{"formula": "tetragonal Al1 Ba1 Cu2 S4", "sg": "I-42m", "xc": "DFT (PBEsol)", "computed band gap [eV]": 0.0}
{"formula": "monoclinic Ac1 Na2 S3 Te1 Y1", "sg": "Pm", "xc": "rVV10", "computed band gap [eV]": 1.8}
{"formula": "orthorhombic Ir3 Nb2 Pt3", "sg": "Fmmm", "xc": "hybrid DFT (HSE06)", "computed band gap [eV]": 0.0}
{"formula": "tetragonal Br1 F3 N4 Th4", "sg": "I4mm", "xc": "ωB97X", "computed band gap [eV]": 8.4}